DFT results

According to PET-MAD-S 1.6 (machine-learned potential), the cubic BaCuSi (001) surface (No. 198) (6.5 Å thick) has a surface energy γ of 0.76 J m-2. According to r²SCAN, a (010) film of Ta2NbAsP2 (about 15 Å thick ({10-10} on the underlying hexagonal axes)) has a work function φ of 4.27 eV. At the r²SCAN level, hexagonal VSn (No. 191) shows a theoretical electronic band gap of 0.00 eV. At the optB88-vdW level, the (100) surface of SrIrBN (P4/nmm) (5.6 Å film) (remark: doubtful: it includes the strain energy of another functional's geometry) shows a surface energy γ of 1.83 J m-2. At the r2SCAN+D3(BJ) level, a neutral vacancy on the Mo sublattice (V(Mo)) in tetragonal Sc2MoO6 (No. 136) (supercell size: 36 atoms) shows a total magnetic moment per cell of 2 Bohr magnetons and a largest atomic spin magnetic moment of 0.798 Bohr magnetons. According to r²SCAN, the rhombohedral BaCuZn2 (11-20) surface (No. 166) (6.4 Å thick) has a DOS near EF (about ±0.2 eV) of 0.682 states/eV per atom. According to r²SCAN, the tetragonal TaPd (101) surface (No. 123) (11.5 Å thick) has an avg. NN distance rNN of 2.766 Å, a film thickness t from the outermost nuclear positions of 9.194 Å and a min. internuclear distance of 2.756 Å. At the r²SCAN level, a Si atom occupying a Ga lattice site (Si(Ga)) (site 3 of 4) in rhombohedral In3Ga4P5As2 (No. 160) (substituted fraction x = 1/12) (remark: doubtful) shows a substitution energy of 1.58 eV.